{"compound": "ScIn3S6", "space_group": "R3", "method": "AMSET without the carriers' screening of phonons (r2SCAN's bands fitted to HSE06's, with spin-orbit coupling)", "share of polar phonons in the pure crystal's scattering of holes at 900 K [%]": 98, "ratio of the best axis's peak power factor with holes at 900 K by AMSET to the worst axis's at that doping": 1.2, "peak power factor with holes at 900 K by AMSET along the best axis [μW/(cm K²)]": 9.2, "conductivity with 10¹⁹ holes per cm³ at 900 K by AMSET [S/cm]": 3, "mobility with 10¹⁹ holes per cm³ at 900 K by AMSET [cm²/(V s)]": 2}
{"compound": "Ca3Ga2Si2", "space_group": "No. 71", "method": "r2SCAN meta-GGA", "formation energy [eV/atom]": -0.61}